DFT results

- Ca2AgInS4 [Cm]: DFT-r2SCAN average of the 4 shortest interatomic distances from the Ca site 2.736 Å